(110) surface of tungsten, initially bare, with 7.1 hydrogen atoms added per square nanometer, recoil ejection of H from the surface, kick along the outward normal to the H atom, which has 3 H-W bonds to the surface and is outermost, 0.85 nm² cell at 0 K
functional: r2SCAN molecular dynamics
remark: not checked against measurements
estimated outward kinetic energy of the ejected H atom after a recoil of 3.254 eV: 0.08 eV
estimated outward kinetic energy of the ejected H atom after a recoil of 4.695 eV: 1.54 eV